DFT results

Na on Cd's site in Mg3CdTe4 in P-43m (an ordered alloy, with the pure elements as reservoirs) was studied in r²SCAN+rVV10 with HSE06 band edges (remark: not checked against measurements), where its formation energy with Fermi level in mid gap equals -0.18 eV and its most stable charge with Fermi level in mid gap equals -1 e.